First-principles data

MgCdZnHgSe4 in Pmm2 (1 + 1 superlattice) was studied in DFT-HSE06, where its average distance from Hg to its 4 nearest neighbors equals 2.663 Å.